* Ta<sub>3</sub>MnRu<sub>2</sub> (space group P4/mmm, No. 123), (110) face, d<sub>slab</sub> = 6.4 Å: r²SCAN average distance from each atom to its closest neighbor 2.617 Å, slab thickness between the outermost nuclei 4.562 Å, smallest interatomic separation 2.506 Å
* Cs<sub>2</sub>CdNiF<sub>6</sub> (space group Fm-3m, No. 225): PBEsol+U+SOC (remark: not the ground state) total magnetic moment per atom 0.20 μB per atom
* La<sub>4</sub>CuZn (space group P4/mmm, No. 123), (110) face, d<sub>slab</sub> = 5.2 Å: r²SCAN surface energy σ 0.78 J/m²
* Ni4ZnO5, (001) film, about 7 Å thick ({110} on the underlying cubic axes), with Co for the outermost Ni: TM (remark: doubtful) electron work function 3.90 eV